First-principles data

1. Ac6WO12 (actinium tungsten oxide) (R-3), (21-31) facet: r²SCAN E_surf 0.6 J m-2
2. HfMo7N12 (hafnium molybdenum nitride) (Cm), (130) facet: r²SCAN E_surf 1.9 J m-2
3. Ca-Pt-Al compound CaPt2Al2 (I4/mmm), (104) facet: r²SCAN E_surf 1.2 J m-2
4. Mg-Nb-Os-Ir compound MgNbOsIr (F-43m), (210) facet: r²SCAN E_surf 2.9 J m-2
5. Co2NiGe3 (cobalt nickel germanide) (Cmmm), (110) facet: r²SCAN E_surf 1.5 J m-2
6. Ta7N9 (tantalum nitride) (C2/m), (10-1) facet: r²SCAN E_surf 1.4 J m-2
7. TaW2CoB3 (tantalum tungsten cobalt boride) (Cmcm), (170) facet: r²SCAN E_surf 3.7 J m-2
8. perovskite NdCuO3 (Pnma), (110) facet: r²SCAN E_surf 1.6 J m-2